Calculated properties

Sc2CS [R3m]; LDA (remark: doubtful: it includes the strain energy of another functional's geometry); heat of formation: -1.38 eV atom⁻¹
ilmenite-type MnNiO₃; PET-OMat-S (machine-learned potential); lowest zone-center optical phonon frequency (negative if imaginary): 181.2 cm⁻¹